Computed values

| Crystal | Space group | Case | Functional | Remark | Result |
|---|---|---|---|---|---|
| LaB3C3 | R3m | - | PET-OMat-S (machine-learned potential) | doubtful: it relaxed to a cell whose proportions differ from the given one's by over 8% | volume 10.2 Å³ per atom |
| hafnium zinc oxide HfZnO3 | R32 | ε_[0001] = +2.25%, uniaxial | GGA-PBEsol | - | lattice constant a 5.225 Å; lattice constant c 14.85 Å; density 8.282 g/cm³; mean distance to the nearest neighbour 2.023 Å; shortest distance from Hf to its first shell of neighbours 2.032 Å; longest distance from Hf to its first shell of neighbours 2.166 Å |
| WMoS2Te2 | - | freestanding sheet, both in-plane lattice constants changed by +1% | vdW-DF-cx | doubtful | hole mass (harmonic mean over directions) 1.392 m_e |
| Cd3ZnS3Se | Pm | +0.75% uniaxial strain along [010] | r2SCAN meta-GGA | - | longest distance from Cd to its first shell of neighbours 2.665 Å; mean transverse strain -0.252 % |
| copper calcium aluminum arsenide CuCaAlAs2 | Pmmm | - | PET-OMat-S (machine-learned potential) | - | energy of formation -0.13 eV per atom |
| iron nickel oxide FeNiO2 | P3m1 | - | revPBE | - | net moment 1.50 μB per atom |
| cadmium iron oxide CdFeO2 | P4/mmm | at a pressure of 3 GPa | PW91+U | - | density of states within about 0.2 eV of the Fermi level 0.069 states/eV per atom; spin polarisation near the Fermi level 63.95 %; largest spin moment on one atom 3.701 μB |
| Sc3InGaN5 | I4mm | +1% uniaxial strain along [001] | SevenNet-0 (machine-learned potential) | - | energy relative to the unstrained cell 0.934 meV/atom; uniaxial stress, positive in tension 2.600 GPa |